one He atom on free-standing graphene with a trivacancy; rev-vdW-DF2 on r2SCAN+rVV10 geometries (remark: r2SCAN+rVV10 missed its lab check on the few such cases measured; assumes that the spin changes freely; partly strain, at r2SCAN+rVV10's lattice constant); translocation barrier measured from the physisorption minimum: 1.50 eV